Simulation summary

Formula & Space group & Case & Functional & Remark & Result \\
\hline
bare β-Ga2O3(010) & - & ordered monolayer of the thiol C4H10S (R-SH → RS* + H*, R = butyl, H* on a surface anion), 1.46 molecules per nm², 1 per cell & rev-vdW-DF2 & this kind of calculation missed its lab check & monolayer thickness d between the uppermost atoms of the uncoated substrate and of the molecules, neglecting H 3.8 Å \\
elementary step CHOH* → COH* + H* on the Al/Cu-terminated η2-CuAl(001) surface, with cell axes ordered b < c < a & - & - & harmonic transition-state theory on rev-vdW-DF2 & this method missed its lab check on barriers & log10 of the rate constant of the forward reaction in s⁻¹ at 200 °C -1.7; log10 of the rate constant of the forward reaction in s⁻¹ at 300 °C 1.0; log10 of the rate constant of the forward reaction in s⁻¹ at 400 °C 2.9; lg(k_rev/s⁻¹) at 300 °C, site-normalised, unit coverages 8.0 \\
unmodified iridium (111) & - & ordered monolayer of the amine C4H11N (R-NH2 → RNH2*, R = butyl), grafting density 5.24 molecules/nm², 1 per simulation cell & BEEF-vdW on rev-vdW-DF2 geometries & not checked against measurements & surface work function prior to functionalisation 5.72 eV \\
hydroxylated α-Al2O3(0001) surface with 15.3 bridging OH groups per nm² & - & band of the symmetric C-H stretch of CH3 bonded to N (2 modes per cell) at the reacting site before the step O-H* + O-SiMe2(NMe2)* → (O)2SiMe2* + HNMe2 (earlier: SiMe2(NMe2)2 binds at O-H and loses NMe2 as HNMe2), simulation cell of 1.4 nm² & r²SCAN+rVV10 & such values missed their lab check in r2SCAN+rVV10 & harmonic wavenumber of the lowest mode in the band 2935 cm^-1; ν̃_harm of the band's highest-wavenumber component 2942 cm^-1 \\
polar o-phase (Pca21) HfO2 (001) film with 4 layers of metal ions and vacuum on both sides & - & c as the polar axis, 1×2 slab, 1 O²⁻ removed from the negative side and placed on the positive side in each 52 Å² cell & r²SCAN+rVV10 & the same calculation in HSE06 missed its lab check; it may have no barrier to the lower form; only metastable; the k-mesh can miss a band edge & ionisation energy from the bulk band edge (polarisation's positive face) 7.29 eV; ionisation energy I from bulk Ev at the surface with negative bound charge 8.17 eV \\
α-cristobalite SiO2(101) with a single-silanol density of 4.9 nm⁻² & - & reaction O-Ge(OMe)3* + Te(SiMe3)2 → O-Ge(OMe)2(Te(SiMe3))* + SiMe3(OMe) (ligand swap with a co-reactant; following O-H* + Ge(OMe)4 → O-Ge(OMe)3* + MeOH; the grafted Ge is bonded to one O of the surface), simulation cell of area 1.63 nm² & RPBE//r²SCAN+rVV10 & not checked against measurements; a higher saddle may lie on the way & activation energy Ea measured from the adsorbed state 1.44 eV; saddle-point energy relative to the reactant asymptote 1.95 eV; reverse activation barrier Ea,r with respect to the adsorbed products 2.21 eV; overall activation energy (maximum energy increase from any state to any later state, including desorption) 1.95 eV \\
gas-phase reaction Hf(NH2)(OMe)3 → Hf(OMe)3 + NH2 & - & - & a collision-limit estimate on ωB97M-V//PBE0-D3(BJ) & not checked against measurements & upper bound on log10(k∞/s⁻¹) at 200 °C -29.3; upper bound on log10(k∞/s⁻¹) at 300 °C -21.0; upper bound on log10(k∞/s⁻¹) at 400 °C -15.1 \\
ZrSiO4 (zirconium silicate) & No. 141 & V_O–V_O pair, charge +1, spin 1/2, about C2v symmetry, nucleus: O with 1 Si at 1.63 Å and 2 Zr at 2.16 to 2.24 Å, 3.52 Å from the atom with the most spin, mean of 4 alike & DD-PBE0 on HSE06 geometries & - & ¹⁷O Fermi contact term -2.95 MHz; axial component of the ¹⁷O hyperfine tensor, (A∥ − A_iso)/2 -1.50 MHz; eQV_zz/h at the ¹⁷O nucleus -2.49 MHz; Voronoi spin population of the atom 0.018 electrons \\
single Ni impurity atom in glassy SiOₓ with x = 1.75 & - & charge q = -1, EF − E_VBM = Eg/2, mean of the per-cell minimum-energy sites & DFT (r2SCAN) & not checked against measurements; the glass is a bond-switching model & solution energy with respect to elemental bulk Ni 3.41 eV; solution energy relative to a free Ni atom -1.18 eV \\
GaN (gallium nitride) & - & V_Ga–Be_Ga pair, net magnetization 3 μB (q = -1), 2 μB (q = -2), metastable geometry for q = -2 & DFT (r2SCAN) & the spin is unsure; such values missed their lab check & FWHM at 0 K of the luminescence from electron capture by a centre of charge -1 0.31 eV; emission linewidth at 0 K for hole capture by the -2 charge state 0.34 eV \\
V2AlC (vanadium aluminum carbide) & No. 194 & vacancy-assisted Ca migration, substitutional on the Al site, paired with V_Al & DFT (r2SCAN) & this method missed its lab check; an upper bound & extrinsic diffusion activation energy (fixed vacancy concentration) 0.61 eV \\
bare Ru(0001) & - & band of the Si-H stretch of SiH bonded to three Ru (one mode per cell) at the reacting site before the step SiH2* → SiH* + H* (earlier: SiH4 dissociates at its bond to H, then the fragment gives H to the face), 1.0 nm² cell & r²SCAN+rVV10 & not checked against measurements; one H had left the Si atom beforehand, which the equation doesn't show & surface-normal component of the infrared intensity per cell 40 km/mol \\
Mo (molybdenum) & No. 229 & fluorine atoms randomly occupying molybdenum lattice sites, N_defects/N_sites = 6.0/100, static ions, directional average & PBEsol + Kubo-Greenwood & many defects may have changed form on relaxing & ρ0 49.1 μΩ cm; ratio of residual resistivity ρ0 to defect content 8.2 μΩ cm per % of sites \\
Zr single atom + V_S(top) in free-standing 1T-ZrS2 monolayer & - & - & RPBE on r²SCAN+rVV10 geometries & the same calculation in r2SCAN+rVV10 missed its lab check & depth of the deepest binding site below the free-atom energy (positive if bound) 5.72 eV; energy at the top of the pass-through barrier, relative to the atom far from the sheet -3.67 eV; energy relative to an adatom on the pristine sheet at its deepest site -0.46 eV; energy change from an adatom on the pristine sheet to the transition state for crossing the sheet 1.59 eV \\
adsorbed F monomer on ML 1T-HfSe2 & - & - & transition-state theory on HSE06//r²SCAN+rVV10 with r²SCAN+rVV10's prefactor & the same calculation in r2SCAN+rVV10 missed its lab check on barriers; the program warned about an electronic state; may depend on the cell and k-mesh & rate constant k_hop(25 °C) per path, easiest direction 0.0071 s⁻¹; rate constant k_hop(100 °C) per path, easiest direction 6.7 s⁻¹; rate constant k_hop(250 °C) per path, easiest direction 16000 s⁻¹; rate constant k_hop(400 °C) per path, easiest direction 1.3e+06 s⁻¹ \\
a-HfO2/a-In3GaZn2O8 stack & - & O atom (bonded to 4 Hf at 2.21 to 2.32 Å; 2.9 Å from the defect's centre; 3.2 Å into the amorphous HfO2 from the interface) at an O vacancy (charge +2; 0.4 Å into the amorphous HfO2 from the interface) in a stack & HSE06 ΔSCF & atoms' shifts narrowly missed their lab check; one small model of the interface; includes a wider rearrangement of the stack; atoms move off their sites & O 1s chemical shift relative to the same atom in the absence of the defect 0.32 eV \\